Computed values

| compound | symmetry | case | functional | distance from Pd to its nearest atom (at the core, charge -1) [Å] | Löwdin charge of Pd (at the core, charge -1) [e] | Hirshfeld moment of Pd (at the core, charge -1) [μB] | distance of its best site from the core's centre (charge -1) [Å] | excess Voronoi volume of its best site in the clean core (charge -1) [%] |
|---|---|---|---|---|---|---|---|---|
| Ge | Fd-3m | Pd on Ge's site at the 30° Shockley partial, Burgers vector 1/6⟨112⟩, line along ⟨110⟩, glide plane (111), core structure: glide set, with its core atoms paired along the line, one defect per 16.1 Å of line | r2SCAN | 2.42 | 0.37 | 0.13 | 2.1 | 8.5 |